Simulation summary

| crystal | symmetry | case | functional | remark | A_iso(⁴⁷Ti) [MHz] | dipolar hyperfine constant T for ⁴⁷Ti (A∥ = a_iso + 2T) [MHz] |
|---|---|---|---|---|---|---|
| rutile titania | P4₂/mnm | vanadium-for-titanium substitution, charge 0, spin 1/2, about C2v symmetry, nucleus: Ti with 6 O at 1.90 to 2.01 Å, 2.92 Å from the atom with the most spin, mean of 2 alike | r2SCAN on HSE06 geometries | hardly checked against measurements for such a metal; its structure isn't quite that of the measured centre; in a test radical the isotropic part was over 25% off the all-electron value | -6.01 | 0.07 |